Simulation summary

formula; case; theory; zero-point energy difference between transition state and initial state [eV]; zero-point vibrational contribution to the energy of reaction to the separated products [eV]
H-covered Si(001)-2×1 with unrebonded SB steps; reaction H* + H* → H2(g) (recombinative desorption) at two neighbouring atoms of a step's edge (Si-H and Si-H), surface supercell of 4.73 nm²; r2SCAN+rVV10; -0.11; -0.15